First-principles data

r2SCAN+rVV10 shifted to the HSE06 gap gives Rb2Te5 (space group C2/m) a theoretical blueshift of the absorption onset from the bandgap of 0.40 eV, a direct absorption onset at α = 10 μm⁻¹ of 1.33 eV and a limiting efficiency of a 0.5-micrometre-thick solar cell based on the direct absorption spectrum of 19.2 %.
r2SCAN+rVV10 shifted to the HSE06 gap predicts that La2SiCl2 (space group P-3m1, #164) has a theoretical blueshift of the absorption onset from the bandgap of 0.21 eV, a direct absorption onset at α = 10 μm⁻¹ of 1.10 eV, an α_direct at λ = 589 nm of 36 per μm and a limiting efficiency of a 0.5-micrometre-thick solar cell based on the direct absorption spectrum of 19.8 %.
r2SCAN+U shifted to the HSE06 gap predicts that Li3Ni2OsO6 (lithium nickel osmium oxide) (space group C2/m, #12) has a theoretical blueshift of the absorption onset from the bandgap of 0.11 eV, a direct absorption onset at α = 10 μm⁻¹ of 3.21 eV, an α_direct at λ = 589 nm of 0.00 per μm and a limiting efficiency of a 0.5-micrometre-thick solar cell based on the direct absorption spectrum of 7.6 %.
r2SCAN+rVV10 shifted to the HSE06 gap predicts that BaBi2Te4 (space group Cmcm) has a theoretical blueshift of the absorption onset from the bandgap of 0.22 eV, a direct absorption onset at α = 10 μm⁻¹ of 1.50 eV, an α_direct at λ = 589 nm of 44 per μm and a limiting efficiency of a 0.5-micrometre-thick solar cell based on the direct absorption spectrum of 25.6 %.
r2SCAN shifted to the HSE06 gap predicts that Ti3CuLa2Sr2O12 (space group P4/mmm, #123) has a theoretical blueshift of the absorption onset from the bandgap of 1.11 eV, a direct absorption onset at α = 10 μm⁻¹ of 2.57 eV, an α_direct at λ = 589 nm of 0.00 per μm and a limiting efficiency of a 0.5-micrometre-thick solar cell based on the direct absorption spectrum of 5.7 %.
r2SCAN+rVV10 shifted to the HSE06 gap predicts that C6H18FeHgN4S5Sb2 (space group P-1, #2) has a theoretical blueshift of the absorption onset from the bandgap of 0.42 eV, a direct absorption onset at α = 10 μm⁻¹ of 3.96 eV, an α_direct at λ = 589 nm of 0.00 per μm and a limiting efficiency of a 0.5-micrometre-thick solar cell based on the direct absorption spectrum of 3.7 %.
r2SCAN+rVV10 shifted to the HSE06 gap gives HfZr2S6 (hafnium zirconium sulfide) (space group C2/m, #12) a theoretical blueshift of the absorption onset from the bandgap of 0.65 eV, a direct absorption onset at α = 10 μm⁻¹ of 2.60 eV, an α_direct at λ = 589 nm of 0.089 per μm and a limiting efficiency of a 0.5-micrometre-thick solar cell based on the direct absorption spectrum of 11.9 %.
r2SCAN shifted to the HSE06 gap+SOC predicts that Sr2BiAlSe5 (strontium bismuth aluminum selenide) (space group Cmc21, #36) has a theoretical blueshift of the absorption onset from the bandgap of 0.22 eV, a direct absorption onset at α = 10 μm⁻¹ of 2.24 eV, an α_direct at λ = 589 nm of 4.6 per μm and a limiting efficiency of a 0.5-micrometre-thick solar cell based on the direct absorption spectrum of 19.2 %.
r2SCAN+rVV10 shifted to the HSE06 gap gives AgSbS3 (space group R-3, #148) a theoretical blueshift of the absorption onset from the bandgap of 0.13 eV, a direct absorption onset at α = 10 μm⁻¹ of 2.16 eV, an α_direct at λ = 589 nm of 8.0 per μm and a limiting efficiency of a 0.5-micrometre-thick solar cell based on the direct absorption spectrum of 27.1 %.
r2SCAN+rVV10 shifted to the HSE06 gap gives ordered In0.5Al0.5Sb (space group I-42d, #122) a theoretical blueshift of the absorption onset from the bandgap of 0.07 eV, a direct absorption onset at α = 10 μm⁻¹ of 2.26 eV, an α_direct at λ = 589 nm of 5.5 per μm and a limiting efficiency of a 0.5-micrometre-thick solar cell based on the direct absorption spectrum of 30.1 %.
r2SCAN shifted to the HSE06 gap gives AgNbO3 (silver metaniobate) (space group Cmcm, #63) a theoretical blueshift of the absorption onset from the bandgap of 0.05 eV, a direct absorption onset at α = 10 μm⁻¹ of 2.81 eV, an α_direct at λ = 589 nm of 0.00 per μm and a limiting efficiency of a 0.5-micrometre-thick solar cell based on the direct absorption spectrum of 12.7 %.
r2SCAN+rVV10 shifted to the HSE06 gap predicts that Tl2AuBr5 (thallium gold bromide) (space group C2/m, #12) has a theoretical blueshift of the absorption onset from the bandgap of 0.17 eV, a direct absorption onset at α = 10 μm⁻¹ of 1.65 eV and a limiting efficiency of a 0.5-micrometre-thick solar cell based on the direct absorption spectrum of 26.8 %.
r2SCAN+rVV10 shifted to the HSE06 gap gives In4SeS5 (space group Pmmn) a theoretical blueshift of the absorption onset from the bandgap of 0.21 eV, a direct absorption onset at α = 10 μm⁻¹ of 3.02 eV, an α_direct at λ = 589 nm of 3.5 per μm and a limiting efficiency of a 0.5-micrometre-thick solar cell based on the direct absorption spectrum of 26.6 %.
r2SCAN+U shifted to the HSE06 gap gives Sc2VO5 (scandium vanadium oxide) (space group C2, #5) a theoretical blueshift of the absorption onset from the bandgap of 0.24 eV, a direct absorption onset at α = 10 μm⁻¹ of 4.49 eV, an α_direct at λ = 589 nm of 0.00 per μm and a limiting efficiency of a 0.5-micrometre-thick solar cell based on the direct absorption spectrum of 10.9 %.
r2SCAN+U+rVV10 shifted to the HSE06 gap predicts that RbTl2MoCl8 (rubidium thallium molybdenum chloride) (space group P2/m, #10) has a theoretical blueshift of the absorption onset from the bandgap of 0.10 eV, a direct absorption onset at α = 10 μm⁻¹ of 0.78 eV, an α_direct at λ = 589 nm of 12 per μm and a limiting efficiency of a 0.5-micrometre-thick solar cell based on the direct absorption spectrum of 18.9 %.
r2SCAN+rVV10 shifted to the HSE06 gap predicts that K2CeHo2S6 (space group C2/m) (remark: 4f levels left out) has a theoretical blueshift of the absorption onset from the bandgap of 0.17 eV, a direct absorption onset at α = 10 μm⁻¹ of 2.86 eV, an α_direct at λ = 589 nm of 0.00 per μm and a limiting efficiency of a 0.5-micrometre-thick solar cell based on the direct absorption spectrum of 8.7 %.
r2SCAN+rVV10 shifted to the HSE06 gap gives GaInZnTe3S (space group P1, #1) a theoretical blueshift of the absorption onset from the bandgap of 0.13 eV, a direct absorption onset at α = 10 μm⁻¹ of 2.67 eV, an α_direct at λ = 589 nm of 1.8 per μm and a limiting efficiency of a 0.5-micrometre-thick solar cell based on the direct absorption spectrum of 20.7 %.
r2SCAN+rVV10 shifted to the HSE06 gap gives Rb2BaNpTe4 (rubidium barium neptunium telluride) (space group P2/m, #10) a theoretical blueshift of the absorption onset from the bandgap of 0.37 eV, a direct absorption onset at α = 10 μm⁻¹ of 1.70 eV, an α_direct at λ = 589 nm of 12 per μm and a limiting efficiency of a 0.5-micrometre-thick solar cell based on the direct absorption spectrum of 22.1 %.
r2SCAN shifted to the HSE06 gap gives K2CrMoN4 (potassium chromium molybdenum nitride) (space group P1, #1) a theoretical blueshift of the absorption onset from the bandgap of 0.32 eV, a direct absorption onset at α = 10 μm⁻¹ of 1.75 eV, an α_direct at λ = 589 nm of 40 per μm and a limiting efficiency of a 0.5-micrometre-thick solar cell based on the direct absorption spectrum of 22.8 %.
r2SCAN+rVV10 shifted to the HSE06 gap gives SrGdAgTe3 (strontium gadolinium silver telluride) (space group Cmcm, #63) a theoretical blueshift of the absorption onset from the bandgap of 0.35 eV, a direct absorption onset at α = 10 μm⁻¹ of 2.50 eV, an α_direct at λ = 589 nm of 2.9 per μm and a limiting efficiency of a 0.5-micrometre-thick solar cell based on the direct absorption spectrum of 19.7 %.
r2SCAN+rVV10 shifted to the HSE06 gap predicts that CsRb3Ag2P2 (space group Pm) has a theoretical blueshift of the absorption onset from the bandgap of 0.38 eV, a direct absorption onset at α = 10 μm⁻¹ of 2.42 eV, an α_direct at λ = 589 nm of 1.8 per μm and a limiting efficiency of a 0.5-micrometre-thick solar cell based on the direct absorption spectrum of 20.2 %.
r2SCAN shifted to the HSE06 gap predicts that Rb2Y2BiO6 (rubidium yttrium bismuth oxide) (space group C2/m, #12) has a theoretical blueshift of the absorption onset from the bandgap of 1.68 eV, a direct absorption onset at α = 10 μm⁻¹ of 2.76 eV, an α_direct at λ = 589 nm of 0.00 per μm and a limiting efficiency of a 0.5-micrometre-thick solar cell based on the direct absorption spectrum of 2.6 %.
r2SCAN shifted to the HSE06 gap predicts that LiLa2ScS5 (lithium lanthanum scandium sulfide) (space group Cmc21, #36) has a theoretical blueshift of the absorption onset from the bandgap of 0.50 eV, a direct absorption onset at α = 10 μm⁻¹ of 3.32 eV, an α_direct at λ = 589 nm of 0.96 per μm and a limiting efficiency of a 0.5-micrometre-thick solar cell based on the direct absorption spectrum of 15.7 %.
r2SCAN+U+rVV10 shifted to the HSE06 gap predicts that Ge2VBr6 (space group C2/m, #12) has a theoretical blueshift of the absorption onset from the bandgap of 0.61 eV, a direct absorption onset at α = 10 μm⁻¹ of 3.87 eV, an α_direct at λ = 589 nm of 0.00 per μm and a limiting efficiency of a 0.5-micrometre-thick solar cell based on the direct absorption spectrum of 4.0 %.